DFT results

NiRu7 (space group P-6m2)
functional: PET-OMAD-S (machine-learned potential)
average volume per atom: 13 Å³ per atom

ordered BaAl0.5Ga0.5SnH (space group P3m1, No. 156), +0.75% uniaxial strain along [0001]
functional: PBEsol
average volume per atom: 23 Å³ per atom

CuBC4N4 (space group P-43m, No. 215)
functional: PBEsol
average volume per atom: 15 Å³ per atom

KAlSe2 (space group I-42d, No. 122), at 4 GPa
functional: LDA
average volume per atom: 24 Å³ per atom